{"compound": "tetragonal cobalt gold nickel silicide (CoAu2Ni3Si6)", "space_group": "#99", "method": "GGA-PBEsol", "ΔE_f [eV atom⁻¹]": -0.26}
{"compound": "tetragonal scandium nickel silicide (ScNi2Si3)", "space_group": "#139", "method": "HSE", "remark": "doubtful: it includes the strain energy of another functional's geometry", "ΔE_f [eV atom⁻¹]": -0.70}
{"compound": "tetragonal silver aluminum titanium selenide (AgAlTiSe4)", "space_group": "#82", "method": "PET-OMAD-S (machine-learned potential)", "ΔE_f [eV atom⁻¹]": -0.67}
{"compound": "tetragonal GdYIn2Al4 intermetallic", "space_group": "#123", "method": "MACE-MPA-0 (machine-learned potential)", "ΔE_f [eV atom⁻¹]": -0.38}